## α-cristobalite SiO$_{2}$(101) surface with 4.9 single silanol groups per nm², band of the Hf-Cl stretch of Cl bonded to Hf (the lower in wavenumber of 2 such; one mode per cell) at the reacting site after the step Si-O-H* + HfCl4 → Si-O-HfCl3* + HCl (earlier: SiCl4 binds at O-H and loses Cl as HCl, then H2O replaces the grafted group's Cl with OH, releasing HCl (three times)), 1.6 nm² cell
rev-vdW-DF2 results
remark: not checked against measurements; the product may have lower forms; less sure, as it couples to atoms that were held
out-of-plane IR intensity per cell: 0.1 km/mol

## β-Si$_{3}$N$_{4}$(0001) with 6.0 NH$_{2}$/nm² and 6.0 NH/nm², band of the skeletal bend at Si bonded to C, N and two O (mixed with the Si-C stretch of C bonded to two C and Si; the highest in wavenumber of 3 such; one mode per cell) at the reacting site after the step N-H* + SiPh(OMe)3 → N-SiPh(OMe)2* + MeOH, 1.5 nm² cell
r2SCAN+rVV10 results
remark: not checked against measurements; the product may have lower forms
out-of-plane IR intensity per cell: 7.2 km/mol